Simulation summary

compound & space group & case & theory & remark & result \\
\hline
ordered WSnS$_{2.5}$Te$_{1.5}$ & P3m1, #156 & -1% (0001) biaxial strain & DFT-LDA & - & N(E) within ~0.4 eV of E$_F$ 0.252 states/eV per atom \\
FeZnO$_2$ & C2/m, #12 & same cell size and shape as FeNiO$_2$ & DFT-LDA & doubtful & N(E) within ~0.4 eV of E$_F$ 0.627 states/eV per atom \\
IrCo & R-3m, #166 & ε = +2.4% along [0001], all other strain components zero & GGA-PBEsol & - & N(E) within ~0.4 eV of E$_F$ 1.252 states/eV per atom; maximum site-projected spin moment 1.685 Bohr magnetons; ΔE vs. the undeformed cell 11.28 meV/atom; axial stress under uniaxial loading (tensile positive) 12.44 GPa \\
HfVO$_4$ & P2$_1$/c, #14 & +0.8% [010] uniaxial strain & GGA-PBEsol & - & N(E) within ~0.4 eV of E$_F$ 0.420 states/eV per atom; maximum site-projected spin moment 0.986 Bohr magnetons; ΔE vs. the undeformed cell 0.303 meV/atom; axial stress under uniaxial loading (tensile positive) 1.200 GPa \\
VFe$_2$Sn & I4/mmm, #139 & (100) in-plane biaxial strain of +1.5%, no out-of-plane cell relaxation & GGA-PBE & - & N(E) within ~0.4 eV of E$_F$ 0.788 states/eV per atom; maximum site-projected spin moment 1.573 Bohr magnetons; ΔE vs. the undeformed cell 6.614 meV/atom; mean in-plane normal stress in the tension-positive convention 5.220 GPa \\
TaB$_2$ & P6$_3$/mmc, #194 & - & GGA-PBEsol & doubtful & N(E) within ~0.4 eV of E$_F$ 0.095 states/eV per atom \\
Os$_2$B$_3$C & Pmn2$_1$, #31 & at 4 GPa & DFT-LDA & - & N(E) within ~0.4 eV of E$_F$ 0.369 states/eV per atom \\
InB$_5$N$_5$P & P3m1, #156 & - & DFT-LDA & - & N(E) within ~0.4 eV of E$_F$ 0.233 states/eV per atom \\